* HfO2/SiO2 on Si(001) (model 2), O atom (bonded to 2 Si at 1.62 to 1.64 Å with an angle of 142°; 0.2 Å into the amorphous HfO2 from the SiO2/HfO2 interface nearest the channel's lower face) in a stack: r2SCAN ΔSCF on HSE06 geometries (remark: atoms' shifts narrowly missed their lab check; one small model of the interface; includes this model's interface dipole) core-level O 1s binding-energy shift (relative to the mean line inside the amorphous SiO2 on the channel's upper face) -0.37 eV
* Ir(111) with a quarter monolayer of O adsorbed at fcc hollows in a (2×2) pattern, O atom (in O2; bonded to O, and to 2 Ir of the surface) of reacted O3 (split into O2 (on Ir) and O (on Ir)), adsorbed at a surface density of 0.98 × 10¹⁴ per cm²: r2SCAN ΔSCF on r2SCAN+rVV10 geometries (remark: not checked against measurements; other products may be lower) core-level O 1s binding-energy shift (relative to O bonded to O in gaseous O3, after adding the adsorbate-free surface's work function) -4.82 eV, initial-state part of the O 1s shift (relative to O bonded to O in gaseous O3, after adding the adsorbate-free surface's work function) 0.46 eV, final-state (screening) part of the O 1s shift (relative to O bonded to O in gaseous O3, after adding the adsorbate-free surface's work function) -5.28 eV
* amorphous In-Ga-Zn oxide (In:Ga:Zn = 3:1:1), O atom (neighbours Ga at 1.85 Å (which has 4 O), Ga at 2.02 Å (5 O), In at 2.04 Å (4 O); 2.77 Å from the defect) at interstitial H (charge -1; as H on metal; nearest metals In at 1.8 Å, In at 2.2 Å, Ga at 2.6 Å, In at 2.8 Å and In at 3.4 Å): HSE06 ΔSCF on r2SCAN geometries (remark: not checked against measurements; a learned potential made the glass; usually not the lowest form at this charge; includes a lasting rearrangement of the glass; without the cell's charged background, about 0.2 eV higher per unit of positive charge) core-level O 1s binding-energy shift (relative to its element's mean in the defect-free film) -0.15 eV
* a-InGaZnO4 model prepared by cooling at 270 K/ps, O atom (neighbours Ga at 1.88 Å (which has 4 O), Zn at 2.02 Å (4 O), Zn at 2.07 Å (4 O), In at 2.35 Å (5 O); 2.53 Å from the defect) at interstitial H (charge -1; as H on metal; nearest metals Zn at 1.6 Å, In at 1.8 Å, Ga at 2.5 Å, Zn at 3.0 Å and In at 3.2 Å): HSE06 ΔSCF on r2SCAN geometries (remark: not checked against measurements; a learned potential made the glass; usually not the lowest form at this charge; without the cell's charged background, about 0.2 eV higher per unit of positive charge) core-level O 1s binding-energy shift (relative to its element's mean in the defect-free film) 0.22 eV